Calculated properties

r2SCAN ΔSCF on HSE06 geometries predicts that an O atom (bonded to 1 H at 0.96 Å, 1 Zn at 2.11 Å and 2 In at 2.16 to 2.25 Å; bonded to the added H; 2.1 Å into the amorphous InGaZnO4 from the interface) at a Ga vacancy with added 3 H (charge 0; 3.0 Å into the amorphous InGaZnO4 from the interface) in a stack of amorphous SiO2 on amorphous InGaZnO4 (remark: atoms' shifts narrowly missed their lab check; one small model of the interface; includes a wider rearrangement of the stack; an unsure alignment; atoms move off their sites) has a core-level O 1s binding-energy shift (relative to the mean line inside the amorphous InGaZnO4 without the defect) of 1.75 eV.
PBEsol ΔSCF on r2SCAN+rVV10 geometries predicts that an O atom (bonded to C and Si, and to Zr of the surface; one of 3 alike) of intact adsorbed Si(OEt)4 on hydroxylated monoclinic ZrO2(-111), with 4.5 bridging OH per nm² (coverage 0.75 per nm²) (remark: not checked against measurements; a bond of the surface opens) has a core-level O 1s binding-energy shift (relative to O bonded to C and Si in gaseous Si(OEt)4) of -0.46 eV.
r2SCAN ΔSCF gives an O atom (neighbours Ga at 1.87 Å (which has 5 O), Zn at 1.90 Å (3 O), Ga at 1.92 Å (6 O)) in a-GaZnO (Ga:Zn = 5:1) (quenched structure 4, no defects) (remark: not checked against measurements; a learned potential made the glass) a core-level O 1s binding-energy shift (relative to its element's mean in the defect-free film) of -0.31 eV.
PBEsol ΔSCF on r2SCAN+rVV10 geometries predicts that an O atom (bonded to C; accepting an H bond from O) of intact adsorbed hexafluoroacetylacetone (enol) on clean MgO(100) slab (adsorbed at an areal density of 0.71/nm²) (remark: not checked against measurements; at best metastable, as a reacted form is lower; a bond of the surface opens) has a core-level O 1s binding-energy shift (relative to O bonded to C in gaseous Hhfac) of -3.18 eV.
r2SCAN ΔSCF predicts that an O atom (neighbours Ga at 1.80 Å (which has 6 O), Ga at 1.82 Å (4 O)) in amorphous In-Ga oxide (In:Ga = 1:5) (defect-free, quenched sample 5) (remark: not checked against measurements; a learned potential made the glass) has a core-level O 1s binding-energy shift (relative to its element's mean in the defect-free film) of -0.70 eV.
PBEsol ΔSCF on HSE06 geometries predicts that an O atom (bonded to 1 Al at 1.80 Å, 1 Ga at 1.90 Å and 2 Zn at 2.01 to 2.19 Å; 2.6 Å from the defect's centre; 0.4 Å into the amorphous Al2O3 from the interface) at an O vacancy with added N (charge +2; spin moment 1 μB; 0.6 Å into the amorphous InGaZn4O7 from the interface) in a stack of a-Al2O3 on a-InGaZn4O7 (remark: atoms' shifts narrowly missed their lab check; one small model of the interface; the mean of any spin-split line; includes a wider rearrangement of the stack) has a core-level O 1s binding-energy shift (relative to the same atom without the defect) of 0.11 eV.
r2SCAN ΔSCF gives an O atom (neighbours In at 2.15 Å (which has 5 O), In at 2.16 Å (6 O), In at 2.25 Å (4 O), In at 2.34 Å (5 O); 2.33 Å from the defect) at an O vacancy (charge 0; the missing O was bonded to 4 In; nearest metals In at 1.7 Å, In at 2.2 Å, In at 2.3 Å, In at 2.6 Å and In at 3.8 Å) in a-In2O3 (remark: not checked against measurements; a learned potential made the glass; it may ionize in a larger cell; includes a lasting rearrangement of the glass) a core-level O 1s binding-energy shift (relative to its element's mean in the defect-free film) of 0.16 eV.
PBEsol ΔSCF on r2SCAN+rVV10 geometries predicts that a surface O atom (bonded to 3 La, and to Al of the adsorbate; 0.3 Å below the adsorbate-free surface's top heavy atom) beside the adsorbed product of the step O-H* + AlMe3 → O-AlMe2* + CH4 on hydroxylated hexagonal La2O3(0001), with 10.0 OH per nm² (coverage 0.83 per nm²) (remark: its lab check passed, but had no case like this; one of several forms of this termination; the surface is metastable, as it has a lower form; the substrate's O line converged slowly; the product may have lower forms; a little less sure, as it converged slowly) has a core-level O 1s binding-energy shift (relative to the substrate's own line) of 0.41 eV.